DFT results

Crystal & System & Functional & Density of states within about 0.2 eV of the Fermi energy [states/eV per atom] \\
\hline
La3Pd intermetallic & (100) thin film, about 7 Å thick & PBEsol & 1.289 \\